DFT results

zinc-blende InP, As atom occupying an In lattice site, in its lowest form at each charge by DFT-r2SCAN -> one third of the trace of the isotropic elastic dipole tensor, Tr(P)/3, in the +2 charge state with the Fermi energy at the valence-band edge (positive if the defect expands the lattice) -1.8 eV
fcc Ir [Fm3̄m], substitutional Pt by DFT-PBEsol (remark: this method missed its lab check) -> elastic dipole P, with Pij = P δij (positive for expansion of the host) 2.3 eV
NiSi2 [Fm-3m], Sb on Si's site by DFT-PBEsol (remark: not checked against measurements) -> elastic dipole P, with Pij = P δij (positive for expansion of the host) 13.4 eV
fcc Ag, substitutional Mn by DFT-PBEsol (remark: this method missed its lab check) -> elastic dipole P, with Pij = P δij (positive for expansion of the host) -1.2 eV
fcc Co, substitutional W by DFT-PBEsol (remark: the same calculation in RPBE missed its lab check) -> elastic dipole P, with Pij = P δij (positive for expansion of the host) 4.4 eV
beta-AlNi, Ta atom occupying an Al lattice site by DFT-r2SCAN (remark: not checked against measurements) -> elastic dipole P, with Pij = P δij (positive for expansion of the host) 7.5 eV
cubic C [Fd3̄m], monovacancy, in its lowest form at each charge by DD-r²SCAN -> one third of the trace of the isotropic elastic dipole tensor, Tr(P)/3, in the -1 charge state with the Fermi energy at the valence-band edge (positive if the defect expands the lattice) 2.0 eV
Rh [Fm-3m], Au on Rh's site by DFT-r2SCAN (remark: the same calculation in PBEsol missed its lab check) -> elastic dipole P, with Pij = P δij (positive for expansion of the host) 6.3 eV
bcc Mo, substitutional Al by DFT-r2SCAN (remark: the same calculation in PBEsol missed its lab check) -> elastic dipole P, with Pij = P δij (positive for expansion of the host) -2.4 eV
cubic Ta [Im3̄m], substitutional Li by RPBE (remark: the same calculation in PBEsol missed its lab check) -> elastic dipole P, with Pij = P δij (positive for expansion of the host) -3.4 eV
rock-salt TaC [Fm3̄m], Si atom occupying a C lattice site by DFT-r2SCAN (remark: not checked against measurements) -> elastic dipole P, with Pij = P δij (positive for expansion of the host) 23.0 eV
zinc-blende SiGe [F-43m], interstitial Mg, an ordered alloy, in the lowest form on its migration path by DFT-PBEsol (remark: not checked against measurements) -> one third of the trace of the isotropic elastic dipole tensor, Tr(P)/3, in the +2 charge state with the Fermi energy at the valence-band edge (positive if the defect expands the lattice) 8.5 eV